crystal; system; theory; remark; result
aqueous oxidation of the Si-Si bond of Si(SiH3)(PH2)(OH)-SiH3 (a cluster model of silicon with phosphorus) by H2O2; 3 further explicit waters, etchant at 1 mol/L, multistep oxidation; ωB97M-V/SMD//B3LYP-D4; this method missed its lab check; "Gibbs energy barrier at 25 °C (largest rise from the reactants or any minimum reached first) 110.3 kJ/mol; log10 of the Eyring rate per bond in s⁻¹ (25 °C, 1 mol/L of etchant) -6.5; log10 of the second-order Eyring rate constant per bond in L mol⁻¹ s⁻¹ (25 °C, dilute limit) -6.5"
Ge-Ge bond cleavage in Ge(GeH3)3-GeH3 (a cluster model of germanium) by HF2⁻ in aqueous solution; 3 further explicit waters, etchant at 1 mol/L, direct path with no adduct; r²SCAN-D4/SMD//B3LYP-D4; "this method missed its lab check; ωB97M-V's barriers for Ge and SiGe are far above those from measured etch rates"; "Gibbs energy barrier at 25 °C (largest rise from the reactants or any minimum reached first) 169.1 kJ/mol; log10 of the Eyring rate per bond in s⁻¹ (25 °C, 1 mol/L of etchant) -16.8"
the aqueous cleavage of the Si-Si bond of SiH2(OH)-SiF3 (a cluster model of silicon) by F⁻; 3 further explicit waters, etchant at 1 mol/L, associative path; PBE0-D3(BJ)/SMD//B3LYP-D4; this method missed its lab check; "Gibbs energy barrier at 25 °C (largest rise from the reactants or any minimum reached first) 36.2 kJ/mol; log10 of the Eyring rate per bond in s⁻¹ (25 °C, 1 mol/L of etchant) 6.4"
Ge-H bond cleavage in Ge(SiH3)F2-H (SiGe cluster model) by aqueous OH⁻; 3 further explicit waters, etchant at 1 mol/L, associative path; r²SCAN-D4/SMD//B3LYP-D4; "this method missed its lab check; rough, as its top isn't a saddle; ωB97M-V's barriers for Ge and SiGe are far above those from measured etch rates"; "Gibbs energy barrier at 25 °C (largest rise from the reactants or any minimum reached first) 120.9 kJ/mol; log10 of the Eyring rate per bond in s⁻¹ (25 °C, 1 mol/L of etchant) -8.4"
Si–Cl bond cleavage in SiH3-Cl by HF in aqueous solution; 3 further explicit waters, etchant at 1 mol/L, associative path; r²SCAN-D4/SMD//B3LYP-D4; "this method missed its lab check; rough, as its top isn't a saddle"; "Gibbs energy barrier at 25 °C (largest rise from the reactants or any minimum reached first) 40.0 kJ/mol; log10 of the Eyring rate per bond in s⁻¹ (25 °C, 1 mol/L of etchant) 5.8"
aqueous oxidation of the Ge-Ge bond of GeH(SiH3)2-GeH3 (a cluster model of SiGe) by peracetic acid; 3 further explicit waters, etchant at 1 mol/L, one-step oxidation; PBE0-D3(BJ)/SMD//B3LYP-D4; "this method missed its lab check; B3LYP-D4 and ωB97M-V disagree, so the saddle may be misplaced; ωB97M-V's barriers for Ge and SiGe are far above those from measured etch rates"; "Gibbs energy barrier at 25 °C (largest rise from the reactants or any minimum reached first) 135.2 kJ/mol; log10 of the Eyring rate per bond in s⁻¹ (25 °C, 1 mol/L of etchant) -10.9"
acid hydrolysis of the Ge–O bond in Ge(OH)3-OSi(OH)3 (a cluster model of SiGe oxide) with aqueous H3O⁺; 3 further explicit waters, etchant at 1 mol/L, associative path; r²SCAN-D4/SMD//B3LYP-D4; "this method missed its lab check; probably too high, as the hydronium must stay beside the bond"; "Gibbs energy barrier at 25 °C (largest rise from the reactants or any minimum reached first) 56.8 kJ/mol; log10 of the Eyring rate per bond in s⁻¹ (25 °C, 1 mol/L of etchant) 2.8"
breaking of the Si–N bond by two molecules of aqueous HF in a Si(NHSiH3)2(OH)-NHSiH3 cluster representing silicon nitride; 3 further explicit waters, etchant at 1 mol/L, its parts already together, an alternative to the lowest path found, associative path; ωB97M-V/C-PCM//B3LYP-D4; "this method missed its lab check; the vibrations don't confirm a saddle; ωB97M-V's Si-N barriers are far below those from measured etch rates"; Gibbs energy barrier at 25 °C (largest rise from the reactants or any minimum reached first) 48.1 kJ/mol
Ge–Si bond cleavage in Ge(SiH3)(OH)2-SiH3 (a cluster model of SiGe) by OH⁻ in aqueous solution; 3 further explicit waters, etchant at 1 mol/L, associative path; ωB97M-V/C-PCM//B3LYP-D4; "this method missed its lab check; ωB97M-V's barriers for Ge and SiGe are far above those from measured etch rates"; "Gibbs energy barrier at 25 °C (largest rise from the reactants or any minimum reached first) 67.3 kJ/mol; log10 of the Eyring rate per bond in s⁻¹ (25 °C, 1 mol/L of etchant) 1.0"
cleavage of the Si–Si bond in the Si cluster model SiH2(OH)-SiH2OH by aqueous HF2⁻; 3 further explicit waters, etchant at 1 mol/L, associative path; PBE0-D3(BJ)/SMD//B3LYP-D4; this method missed its lab check; "Gibbs energy barrier at 25 °C (largest rise from the reactants or any minimum reached first) 68.6 kJ/mol; log10 of the Eyring rate per bond in s⁻¹ (25 °C, 1 mol/L of etchant) 0.8"
the aqueous cleavage of the Mo-O bond of MoO2(OH)-OMoO2OH (a cluster model of MoO3) by water; 3 further explicit waters, in pure water, hydrolysis; ωB97M-V/C-PCM//B3LYP-D4; "this method missed its lab check; rough, as its top isn't a saddle; the metal has fewer neighbors than in many solids, so may react far more easily than its film; the metal may hold too few waters; ωB97M-V's barriers on metals are below measured ones; forms with a further bridge, which can be much lower, were left out"; "Gibbs energy barrier at 25 °C (largest rise from the reactants or any minimum reached first) 34.2 kJ/mol; log10 of the Eyring rate per bond in s⁻¹ (25 °C, in pure water) 6.8"
the aqueous oxidation of the Ge-H bond of GeH(SiH3)(OH)-H (a cluster model of SiGe) by H2O2; 3 further explicit waters, etchant at 1 mol/L, one-step oxidation; r²SCAN-D4/SMD//B3LYP-D4; "this method missed its lab check; B3LYP-D4 and ωB97M-V disagree, so the saddle may be misplaced; ωB97M-V's barriers for Ge and SiGe are far above those from measured etch rates"; "Gibbs energy barrier at 25 °C (largest rise from the reactants or any minimum reached first) 82.9 kJ/mol; log10 of the Eyring rate per bond in s⁻¹ (25 °C, 1 mol/L of etchant) -1.7"
the aqueous cleavage of the B-F bond of [B(OH)F2-F]⁻ by water (helped by HF); 3 further explicit waters, etchant at 1 mol/L, an alternative to the lowest path found, direct path with no adduct; ωB97M-V/C-PCM//B3LYP-D4; this method missed its lab check; Gibbs energy barrier at 25 °C (largest rise from the reactants or any minimum reached first) 93.8 kJ/mol
reaction SiH2(OH)-SiH3 + F⁻ (Si-Si cleavage, aqueous, Si cluster model); 3 further explicit waters, etchant at 1 mol/L, associative path; ωB97M-V/SMD//B3LYP-D4; this method missed its lab check; "Gibbs energy barrier at 25 °C (largest rise from the reactants or any minimum reached first) 48.2 kJ/mol; log10 of the Eyring rate per bond in s⁻¹ (25 °C, 1 mol/L of etchant) 4.4; log10 of the second-order Eyring rate constant per bond in L mol⁻¹ s⁻¹ (25 °C, dilute limit) 4.4"
Si–O bond cleavage in Si(OSiH3)(OH)2-OSiH3 (a cluster model of SiO2) by HF together with H3O⁺ in aqueous solution; 3 further explicit waters, etchant at 1 mol/L, its parts already together, associative path; DLPNO-CCSD(T)/CBS//B3LYP-D4 plus ωB97M-V/SMD solvation; this method missed its lab check; "Gibbs energy barrier at 25 °C (largest rise from the reactants or any minimum reached first) 78.1 kJ/mol; log10 of the Eyring rate per bond in s⁻¹ (25 °C, 1 mol/L of preassociated etchant) -0.9"
cleavage of the Si–Si bond in the Si cluster model Si(SiH3)2(OH)-SiH3 by aqueous HF2⁻; 6 further explicit waters, etchant at 1 mol/L, an alternative to the lowest path found, associative path; ωB97M-V/SMD//B3LYP-D4; this method missed its lab check; Gibbs energy barrier at 25 °C (largest rise from the reactants or any minimum reached first) 86.9 kJ/mol
rupture of the Si–N linkage of Si(NHSiH3)3-NH2, a molecular model of silicon nitride, by F⁻ together with NH4⁺ in aqueous medium; 3 further explicit waters, etchant at 1 mol/L, its parts already together, associative path; ωB97M-V/SMD//B3LYP-D4; "this method missed its lab check; ωB97M-V's Si-N barriers are far below those from measured etch rates"; "Gibbs energy barrier at 25 °C (largest rise from the reactants or any minimum reached first) 45.1 kJ/mol; log10 of the Eyring rate per bond in s⁻¹ (25 °C, 1 mol/L of preassociated etchant) 4.9"
acetic acid-induced Ga–O scission in Ga(OH)2(H2O)-OGa(OH)2(H2O) (a cluster mimicking Ga2O3) in aqueous medium; 3 further explicit waters, etchant at 1 mol/L, a path on which the metal first binds the new group; ωB97M-V/C-PCM//B3LYP-D4; "this method missed its lab check; the metal has fewer neighbors than in many solids, so may react far more easily than its film; the metal may hold too few waters; ωB97M-V's barriers on metals are below measured ones; forms with a further bridge, which can be much lower, were left out"; "Gibbs energy barrier at 25 °C (largest rise from the reactants or any minimum reached first) 40.5 kJ/mol; log10 of the Eyring rate per bond in s⁻¹ (25 °C, 1 mol/L of etchant) 5.7"
aqueous cleavage of the Si-O bond of SiH-O at a corner of the cage Si4O6, whose other corners bear H (a cluster model of hydrogen silsesquioxane) by F⁻; 3 further explicit waters, etchant at 1 mol/L, associative path; LC-ωPBE-D3(BJ)/SMD//B3LYP-D4; "this method missed its lab check; rough, as its top isn't a saddle"; "Gibbs energy barrier at 25 °C (largest rise from the reactants or any minimum reached first) 45.1 kJ/mol; log10 of the Eyring rate per bond in s⁻¹ (25 °C, 1 mol/L of etchant) 4.9"
aqueous cleavage of the Si-O bond of Si(OH)-O at a corner of the cage Si4O6, whose other corners bear H (a cluster model of SiO2) by OH⁻; 3 further explicit waters, etchant at 1 mol/L, associative path; r²SCAN-D4/SMD//B3LYP-D4; this method missed its lab check; "Gibbs energy barrier at 25 °C (largest rise from the reactants or any minimum reached first) 60.2 kJ/mol; log10 of the Eyring rate per bond in s⁻¹ (25 °C, 1 mol/L of etchant) 2.3"
breaking of the Si-O bond in a cluster model of SiO2, Si(OH)2F-OSi(OH)3, on reaction with HF in the aqueous phase; 3 further explicit waters, etchant at 1 mol/L, associative path; ωB97M-V/SMD//B3LYP-D4; this method missed its lab check; "Gibbs energy barrier at 25 °C (largest rise from the reactants or any minimum reached first) 37.1 kJ/mol; log10 of the Eyring rate per bond in s⁻¹ (25 °C, 1 mol/L of etchant) 6.3; log10 of the second-order Eyring rate constant per bond in L mol⁻¹ s⁻¹ (25 °C, dilute limit) 6.3"
aqueous cleavage of the Si-Si bond of Si(OSiH3)(SiH3)(OH)-SiH3 (a cluster model of silicon with oxygen) by water; 3 further explicit waters, in pure water, an alternative to the lowest path found, associative path; ωB97M-V/C-PCM//B3LYP-D4; this method missed its lab check; Gibbs energy barrier at 25 °C (largest rise from the reactants or any minimum reached first) 100.4 kJ/mol
oxidative attack of aqueous H2O2 on the Si–Ge bond of the Si(OSiH3)3-GeH3 cluster used to model SiGe below its native oxide; 3 further explicit waters, etchant at 1 mol/L, an alternative to the lowest path found, multistep oxidation; PBE0-D3(BJ)/SMD//B3LYP-D4; "this method missed its lab check; a structure keeps a stray imaginary mode; ωB97M-V's barriers for Ge and SiGe are far above those from measured etch rates"; Gibbs energy barrier at 25 °C (largest rise from the reactants or any minimum reached first) 95.7 kJ/mol
YCl2(H2O)–OY(OH)2(H2O) + H3O⁺(aq) (Y–O acid hydrolysis, Y2O3 cluster model); 3 further explicit waters, etchant at 1 mol/L, hydrolysis; PBE0-D3(BJ)/SMD//B3LYP-D4; "this method missed its lab check; the metal has fewer neighbors than in many solids, so may react far more easily than its film; the metal may hold too few waters; ωB97M-V's barriers on metals are below measured ones; forms with a further bridge, which can be much lower, were left out"; "Gibbs energy barrier at 25 °C (largest rise from the reactants or any minimum reached first) 49.7 kJ/mol; log10 of the Eyring rate per bond in s⁻¹ (25 °C, 1 mol/L of etchant) 4.1"